DFT results

monoclinic AlGaAsSb in Pm, monoclinic; PET-MAD-S 1.6 (machine-learned potential); energy of mixing from Ga2AsSb and Al2AsSb in the P3m1 structure 3.453 meV/atom